Calculated properties

crystal	symmetry	case	method	remark	result
low quartz (silica)	-	complex of zirconium at the silicon position and zirconium at the silicon position (Zr_{Si}–Zr_{Si}), in its lowest form at each charge	HSE06 hybrid DFT	the pair may not be bound; depends on the cell's size; not checked against measurements	pressure coefficient of ε(+1/0) − E_V 146 meV/GPa; d(E_C − E_T)/dp, +1/0 level -41 meV/GPa
tetragonal zirconium trialuminide (Al3Zr)	I4/mmm, tetragonal	free-standing 3.66 nm thick (001) film, D023 structure, 25 atomic layers, both faces Al-terminated and cut 2.14 Å above the next Al/Zr layer, 300 K, current along [010]	RPBE on rescaled r2SCAN geometries	not checked against measurements	ballistic conductance per unit width 21.3 G₀/nm; ballistic conductance per unit cross-sectional area 0.446 ×10¹⁵ S/m²; ratio of ballistic conductance per cross-sectional area to that of the bulk 1.04; relative conductivity σ/σ_bulk (constant-τ approximation, same τ for both) 0.962